Simulation summary

LAK ΔSCF on r²SCAN geometries run on a-InGaZnO4, defect-free, quenched sample 3 (remark: such values missed their lab check; a learned potential made the glass) finished: change in the mean binding-energy difference O 1s less In 3d (relative to crystalline In2O3) = 0.15 eV, change in the mean binding-energy difference O 1s less Ga 2p (relative to crystalline β-Ga2O3) = -0.24 eV, change in the mean binding-energy difference O 1s less Zn 2p (relative to crystalline ZnO) = -0.27 eV
LAK ΔSCF on r²SCAN geometries run on amorphous In-Ga-Zn-O (In:Ga:Zn = 2:2:1), defect-free, quenched sample 6 (remark: such values missed their lab check; a learned potential made the glass) finished: change in the mean binding-energy difference O 1s less In 3d (relative to crystalline In2O3) = 0.14 eV, change in the mean binding-energy difference O 1s less Ga 2p (relative to crystalline β-Ga2O3) = -0.26 eV, change in the mean binding-energy difference O 1s less Zn 2p (relative to crystalline ZnO) = -0.35 eV
r²SCAN ΔSCF run on amorphous In-Ga-Zn-O (In:Ga:Zn = 5:1:3), defect-free, quenched sample 4 (remark: such values missed their lab check; a learned potential made the glass) finished: change in the mean binding-energy difference O 1s less In 3d (relative to crystalline In2O3) = 0.10 eV, change in the mean binding-energy difference O 1s less Ga 2p (relative to crystalline β-Ga2O3) = -0.40 eV, change in the mean binding-energy difference O 1s less Zn 2p (relative to crystalline ZnO) = -0.51 eV
r²SCAN ΔSCF run on amorphous In-Ga-Zn-O (In:Ga:Zn = 10:1:1), defect-free, quenched sample 1 (remark: such values missed their lab check; a learned potential made the glass) finished: change in the mean binding-energy difference O 1s less In 3d (relative to crystalline In2O3) = -0.03 eV, change in the mean binding-energy difference O 1s less Ga 2p (relative to crystalline β-Ga2O3) = -0.48 eV, change in the mean binding-energy difference O 1s less Zn 2p (relative to crystalline ZnO) = -0.57 eV